DFT results

According to r2SCAN+rVV10, the reaction TiCl4 → TiCl3* + Cl* (dissociative adsorption) on bare Co(0001) surface (cell cross-section 0.84 nm² parallel to the surface) has a transition-state interatomic distance of the Ti–Cl bond broken in the reaction of 2.67 Å and a lower-bound estimate of the transition structure's imaginary frequency of 35 cm-1.

At the r2SCAN+rVV10 level, the reaction TiCl3* → TiCl2* + Cl* (further dissociation; following TiCl4 → TiCl3* + Cl*; the grafted Ti is bonded to two O of the surface) on bare HfO₂(-111) slab of the monoclinic polymorph (cell cross-section 1.31 nm² parallel to the surface) shows a transition-state interatomic distance of the Ti–Cl bond broken in the reaction of 2.52 Å and a lower-bound estimate of the transition structure's imaginary frequency of 27 cm-1.